First-principles data

Crystal  Symmetry  Functional  Result  expt.
Cl$_{4}$Rb$_{2}$Sr  #122  DFT (r2SCAN)  mass density 3.18 g cm⁻³; energy relative to competing phases 33 meV/atom; cohesive energy (E$_{coh}$) 3.69 eV atom⁻¹  -
HfIrPt  #62  DFT (r2SCAN)  mass density 19.10 g cm⁻³; energy relative to competing phases 74 meV/atom; cohesive energy (E$_{coh}$) 7.37 eV atom⁻¹; density of states at the Fermi level 0.46 per eV per atom  -
CsLaTe$_{3}$Zn  #63  r²SCAN+rVV10  mass density 5.22 g cm⁻³; energy relative to competing phases -3 meV/atom; cohesive energy (E$_{coh}$) 3.72 eV atom⁻¹  density 5.248 g/cm³ (orthorhombic, 153 K, calculated from X-ray cell)
GaISe$_{3}$Zn$_{2}$  #1  r²SCAN+rVV10  mass density 5.23 g cm⁻³; energy relative to competing phases 67 meV/atom; cohesive energy (E$_{coh}$) 2.97 eV atom⁻¹  -
CaMgS$_{4}$Si  #62  DFT (r2SCAN)  mass density 2.32 g cm⁻³; energy relative to competing phases -5 meV/atom; cohesive energy (E$_{coh}$) 4.45 eV atom⁻¹  -
ordered Ga$_{0.5}$Al$_{0.5}$Sb  #122  r²SCAN+rVV10  mass density 4.90 g cm⁻³; energy relative to competing phases 4 meV/atom; cohesive energy (E$_{coh}$) 3.31 eV atom⁻¹  -
SrAl2S4  I4/m  DFT (r2SCAN)  mass density 2.60 g cm⁻³; energy relative to competing phases 92 meV/atom; cohesive energy (E$_{coh}$) 4.58 eV atom⁻¹  -
BeInF3  Pbcm  r²SCAN+rVV10  mass density 4.31 g cm⁻³; cohesive energy (E$_{coh}$) 4.65 eV atom⁻¹  -
CsCl-type BaSe  -  r²SCAN+rVV10  mass density 5.82 g cm⁻³; energy relative to competing phases 154 meV/atom; cohesive energy (E$_{coh}$) 4.70 eV atom⁻¹  BaSe (Fm-3m): cohesive energy 191 kcal/mol (298 K); BaSe (cubic, Fm-3m): density 5.02 g/cm³ (298 K)
Cu$_{6}$NpSi$_{2}$  #123  DFT (r2SCAN)  mass density 8.92 g cm⁻³; cohesive energy (E$_{coh}$) 4.35 eV atom⁻¹  -
Cs3NO4  Pmmn  DFT-PBE  mass density 4.63 g cm⁻³; energy relative to competing phases 73 meV/atom; cohesive energy (E$_{coh}$) 3.42 eV atom⁻¹  -
K2Na2Ca3H10  I4/mmm  DFT (r2SCAN)  mass density 1.47 g cm⁻³; cohesive energy (E$_{coh}$) 2.40 eV atom⁻¹  -
CuSnZr  #62  DFT (r2SCAN)  mass density 8.13 g cm⁻³; energy relative to competing phases -28 meV/atom; cohesive energy (E$_{coh}$) 4.71 eV atom⁻¹; density of states at the Fermi level 0.39 per eV per atom  -
NbSiY  #139  DFT (r2SCAN)  mass density 5.61 g cm⁻³; energy relative to competing phases 39 meV/atom; cohesive energy (E$_{coh}$) 5.75 eV atom⁻¹; density of states at the Fermi level 0.63 per eV per atom  -
N$_{4}$Zr$_{3}$  #11  DFT (r2SCAN)  mass density 5.56 g cm⁻³; cohesive energy (E$_{coh}$) 6.91 eV atom⁻¹  N4Zr3 (phase not stated): density 5.9 g/cm³
SSbY  #139  r²SCAN+rVV10  mass density 5.68 g cm⁻³; energy relative to competing phases 39 meV/atom; cohesive energy (E$_{coh}$) 5.03 eV atom⁻¹; density of states at the Fermi level 0.08 per eV per atom  -